DFT results

We ran r2SCAN on HSE06 geometries on a defect pair of the zinc self-interstitial and a substitutional nitrogen impurity at the oxygen site (Zn_i–N_O) in ZnO (charge +2, spin 1/2, about C1 symmetry, nucleus: Zn with 3 O at 1.91 to 2.00 Å and 1 N at 2.20 Å, 2.2 Å from the atom with the most spin) (remark: the isotropic part lacks core polarization) and found that its ⁶⁷Zn isotropic hyperfine interaction A_iso is -24.2 MHz and its ⁶⁷Zn dipolar hyperfine coupling T (A∥ = a_iso + 2T) is 4.19 MHz. When vanadium (V, which isn't a vacancy) on Ga's site in InGaZnO4 (P2/m) (Ga and Zn ordered in rows, charge +1, spin 1/2, about Cs symmetry, nucleus: Zn with 4 O at 1.96 to 2.02 Å, 3.25 Å from the atom with the most spin, mean of 2 alike) is calculated with DD-PBE0 on HSE06 geometries (remark: the isotropic part lacks core polarization), the ⁶⁷Zn isotropic hyperfine interaction A_iso is 5.66 MHz and the ⁶⁷Zn dipolar hyperfine coupling T (A∥ = a_iso + 2T) is 0.25 MHz.